Calculations on HfCu2 in P6/mmm (+2.25% biaxial strain in the (0001) plane) with PBEsol yield a mean atomic volume of 14.8 A^3/atom.
Calculations on rhombohedral Cd1 Te6 Zn5 in R3m, #160 with Stillinger-Weber (force field) yield a mean atomic volume of 29.3 A^3/atom.